Simulation summary

| crystal | space group | theory | magnetic moment [μB/atom] |
|---|---|---|---|
| cubic Rb2NaInCl6 | Fm-3m | r²SCAN+rVV10 | 0.0 |